Calculated properties

formula & case & method & ⁶⁹Ga quadrupole coupling constant [MHz] & ∫(ρ↑ − ρ↓) dV over the atom's Voronoi cell [electrons] \\
\hline
α-gallium nitride & tungsten interstitial defect, charge +3, spin 1/2, about Cs symmetry, nucleus: Ga with 4 N at 1.90 to 1.97 Å, 2.95 Å from the atom with the most spin, mean of 2 alike & DD-PBE0 on HSE06 geometries & -24.2 & 0.012 \\